Simulation summary

HSE06 gives Fe₈CuLi₁₆B₇O₃₂ in C2 (remark: the magnetic order is undecided) a maximum atomic magnetic moment μ_max of 3.80 Bohr magnetons, a μ0M of 0.15 T and a magnetic energy difference ΔE = E_other − EFM (lowest-energy other order) of -5 meV per magnetic atom.

r2SCAN+U gives the manganese vanadium oxide MnVO₄ in Imma a maximum atomic magnetic moment μ_max of 3.28 Bohr magnetons, a μ0M of 0.00 T and a magnetic energy difference ΔE = E_other − EFM (lowest-energy other order) of -36 meV per magnetic atom.

HSEsol gives vanadium tetraphosphide in C2/c a maximum atomic magnetic moment μ_max of 1.82 Bohr magnetons and a μ0M of 0.00 T.

r2SCAN predicts that the vanadium tungsten oxide V₃W₂O₁₂ in Pbcn has a maximum atomic magnetic moment μ_max of 0.52 Bohr magnetons, a μ0M of 0.13 T and a magnetic energy difference ΔE = E_other − EFM (lowest-energy other order) of 7 meV per magnetic atom.

r2SCAN predicts that intermetallic LaFe₄Al₈ in I4/mmm has a maximum atomic magnetic moment μ_max of 2.22 Bohr magnetons, a μ0M of 0.00 T, an abs(P(EF)) of 0.00 % and a magnetic energy difference ΔE = E_other − EFM (lowest-energy other order) of -6 meV per magnetic atom.

r2SCAN gives the barium iridium oxide BaIrO₅ in P-1 a maximum atomic magnetic moment μ_max of 0.24 Bohr magnetons, a μ0M of 0.00 T and a magnetic energy difference ΔE = E_other − EFM (lowest-energy other order) of -30 meV per magnetic atom.

r2SCAN+rVV10 predicts that the iron nickel boride Fe₃Ni₃B₂ in P2₁ has a maximum atomic magnetic moment μ_max of 2.57 Bohr magnetons, a μ0M of 1.26 T, an abs(P(EF)) of 36 % and a magnetic energy difference ΔE = E_other − EFM (lowest-energy other order) of 44 meV per magnetic atom.

r2SCAN gives intermetallic Pr₂Zn in I4/mmm (remark: 4f moments left out) a maximum atomic magnetic moment μ_max of 0.17 Bohr magnetons, a μ0M of 0.10 T and an abs(P(EF)) of 16 %.